formula; symmetry; theory; E_form [eV per atom]; experimental value
GaSi2C4P; I-42m, No. 121; r2SCAN; -0.1; -
Ca2V3O8; C2/m, No. 12; HSE06; -2.9; -
Sc2GeSe4; Fd-3m, No. 227; r2SCAN+rVV10; -1.4; -
TiGeSb6Te12; P3m1, No. 156; r2SCAN+rVV10; -0.2; -
double perovskite Sr2AlTaO6; Fm-3m; r2SCAN; -3.4; -
ordered Cs0.25Rb0.75LuO2; R-3m, No. 166; r2SCAN; -2.9; -
ordered Na0.5Li0.5Ga2; Immm, No. 71; r2SCAN+rVV10; -0.2; -
Mo4O11; R-3m, No. 166; r2SCAN+rVV10; -2.1; Mo4O11 (phase not stated): formation enthalpy -2807 kJ/mol
CaAlGeN3; P2_1, No. 4; r2SCAN; -1.1; -
BeAl7Ta16O48; Cmmm, No. 65; r2SCAN; -3.0; -
AsSe2; C2/m, No. 12; r2SCAN+rVV10; 0.0; -
HfNbO4; P21212; r2SCAN; -3.2; -
Y3MgONSe3; P2_1/m, No. 11; r2SCAN+rVV10; -2.3; -
Chevrel-phase MgMo3Se4; P-1; r2SCAN; -0.8; -
K2TeO3; P-3, No. 147; r2SCAN+rVV10; -1.7; -
Mg31Pd2Zr15O64; P1; r2SCAN; -3.1; -
KSbS2; C2/c, No. 15; PBEsol; -0.7; -
LiZn2InS4; I-4; r2SCAN+rVV10; -1.0; -
Li5Ba6Cu5CdGe4Si2S24; P1, No. 1; r2SCAN; -1.2; -
Sr16Hf7WO32; P2/m, No. 10; PBE0; -3.2; -
Co6Sn2N; Fm-3m, No. 225; r2SCAN; 0.1; -
Mn2FeRh4Sb; Pmmn; r2SCAN; -0.4; -
SrFeO4; P2_1/c, No. 14; r2SCAN; -1.9; -
Y3As5O12; I-43m, No. 217; HSE06; -2.2; -
Al2VO4; P-4m2; r2SCAN+U; -3.0; -
Ca6Sc15Th2HfO32; Pm, No. 6; r2SCAN; -3.6; -
Li8Sr3Ca3CuP3N12; P21; HSE06; -0.8; -
Ti2PTe2; R-3m, No. 166; r2SCAN+rVV10; -1.0; -
Ga4Al2O9; C2/m; HSE06; -2.4; -
FeAlCrO4; P4_122, No. 91; r2SCAN+U; -2.5; -
AcBiAl2O6; Pmc21; HSE06; -2.7; -
Mn8AlSi7N16; P-4, No. 81; r2SCAN; -1.0; -